Computed values

Compound & Space group & System & Functional & Remark & Result \\
\hline
Sr2Ni3O8 & C2/m & - & BEEF-vdW & doubtful & hole mass (harmonic mean over directions) 3.181 m_e \\
FrCsNaSb & P-3m1 & - & DFT (PBEsol) & doubtful & hole mass (harmonic mean over directions) 2.300 m_e \\
ordered K$_{0.5}$Rb$_{0.5}$CdIrCl$_{6}$ & C2 & +2% uniaxial strain along [100] & DFT (PBEsol) & doubtful & hole mass (harmonic mean over directions) 2.880 m_e \\
SiBr4 & I-43m & - & DFT-LDA & - & hole mass (harmonic mean over directions) 1.997 m_e \\
PtGeO & Pca2$_{1}$ & - & DFT (PBEsol) & - & hole mass (harmonic mean over directions) 1.119 m_e; shear modulus (Hill average) 70.48 GPa; Young's modulus (Hill average) 185.9 GPa; Poisson's ratio (Hill average) 0.319; longitudinal speed of sound in a polycrystal 4.809 km/s \\
Sr3Al2O6 & I4/mmm & +2.4% biaxial strain in the (100) plane & r2SCAN meta-GGA & - & hole mass (harmonic mean over directions) 1.106 m_e; energy relative to the unstrained cell 7.635 meV/atom; mean in-plane stress, positive in tension 3.940 GPa \\
C$_{6}$H$_{4}$S$_{4}$ & P2$_{1}$/c & at 4.5 GPa & r2SCAN+D3(BJ) & - & hole mass (harmonic mean over directions) 1.454 m_e \\
Rb$_{2}$AuCuTe$_{2}$ & C2/m & - & DFT-LDA & - & hole mass (harmonic mean over directions) 0.550 m_e \\
HgSnSeTe & P63mc & - & rev-vdW-DF2 & doubtful: the gap is so narrow that the bands may be inverted & hole mass (harmonic mean over directions) 0.316 m_e \\
CsHF2 & P63/mmc & - & HSE06 hybrid DFT & doubtful & hole mass (harmonic mean over directions) 4.388 m_e \\
tetragonal silicon disulfide & - & at 6 GPa & r2SCAN meta-GGA & - & hole mass (harmonic mean over directions) 1.002 m_e \\
C$_{6}$H$_{8}$B$_{2}$O$_{4}$ & P-1 & +2.4% biaxial strain in the (010) plane, other dimensions held & rVV10 & doubtful & hole mass (harmonic mean over directions) 1.817 m_e \\
CaTiF6 & Fm-3m & +2% biaxial strain in the (001) plane & DFT (PBEsol) & doubtful & hole mass (harmonic mean over directions) 5.047 m_e \\
Ba$_{2}$BiSb$_{3}$S$_{8}$ & Cm & - & PBEsol+D3 & - & hole mass (harmonic mean over directions) 1.063 m_e \\
RbLiMoO4 & P31c & +0.5% biaxial strain in the (0001) plane & DFT (PBEsol) & doubtful & hole mass (harmonic mean over directions) 3.691 m_e \\
Al$_{4}$SiC$_{4}$ & P6$_{3}$mc & -2% biaxial strain in the (0001) plane & DFT (PBEsol) & - & hole mass (harmonic mean over directions) 1.034 m_e; energy relative to the unstrained cell 14.80 meV/atom; mean in-plane stress, positive in tension -10.29 GPa \\